Simulation summary

WMoO6 (Amm2, No. 38), 2D slab, number of layers: 2 by rev-vdW-DF2 => average nearest-neighbour interatomic distance 1.810 angstrom, distance between the outermost atomic planes 13.64 angstrom, mean interlayer distance 7.253 angstrom
AlSb, thin (110)-oriented layer, ~13 Å thick, outermost Sb replaced by P by GGA-PBEsol => average nearest-neighbour interatomic distance 2.522 angstrom, distance between the outermost atomic planes 10.53 angstrom, distance from a substituted site to the nearest host atom in the film 2.346 angstrom
AgZr2(001) (I4/mmm, No. 139), 12.1 Å thick layer by GGA-PBE => average nearest-neighbour interatomic distance 3.010 angstrom, extent of the slab's atomic coordinates along the surface normal 9.843 angstrom, minimum atomic pair distance r_min 3.002 angstrom
fcc Cu(110), 11.3 Å thick layer by GGA-PBEsol => average nearest-neighbour interatomic distance 2.468 angstrom, extent of the slab's atomic coordinates along the surface normal 9.883 angstrom, minimum atomic pair distance r_min 2.443 angstrom
zinc-blende BeS (F-43m), (110) surface, 15.5 Å film by r²SCAN => average nearest-neighbour interatomic distance 2.079 angstrom, extent of the slab's atomic coordinates along the surface normal 13.96 angstrom, minimum atomic pair distance r_min 2.019 angstrom
Zr2Rh(101) (I4/mcm, No. 140), 6.3 Å thick layer by r²SCAN => average nearest-neighbour interatomic distance 2.651 angstrom, extent of the slab's atomic coordinates along the surface normal 4.665 angstrom, minimum atomic pair distance r_min 2.613 angstrom
L10 PdAu(110) (P4/mmm, No. 123), 12.0 Å thick layer by GGA-PBEsol => average nearest-neighbour interatomic distance 2.790 angstrom, extent of the slab's atomic coordinates along the surface normal 9.957 angstrom, minimum atomic pair distance r_min 2.774 angstrom
bcc Cr(111), 5.7 Å thick layer by r²SCAN (remark: doubtful) => average nearest-neighbour interatomic distance 2.326 angstrom, extent of the slab's atomic coordinates along the surface normal 4.512 angstrom, minimum atomic pair distance r_min 2.256 angstrom
ZnSnN2(11-20) (R3m, No. 160), 5.1 Å thick layer by GGA-PBE => average nearest-neighbour interatomic distance 1.981 angstrom, extent of the slab's atomic coordinates along the surface normal 3.528 angstrom, minimum atomic pair distance r_min 1.936 angstrom
InGaSb2, (11-20) film, about 9 Å thick, with As for the outermost Sb by GGA-PBEsol => average nearest-neighbour interatomic distance 2.590 angstrom, distance between the outermost atomic planes 7.018 angstrom, distance from a substituted site to the nearest host atom in the film 2.419 angstrom
Na2FeCdAs2(001) (P-4m2, No. 115), 14.4 Å thick layer by GGA-PBEsol => average nearest-neighbour interatomic distance 2.773 angstrom, extent of the slab's atomic coordinates along the surface normal 12.21 angstrom, minimum atomic pair distance r_min 2.627 angstrom
YGaSe3 (P3m1, No. 156), 2D slab, number of layers: 2 by PBE+D3(BJ) => average nearest-neighbour interatomic distance 2.539 angstrom, distance between the outermost atomic planes 16.20 angstrom, mean interlayer distance 9.595 angstrom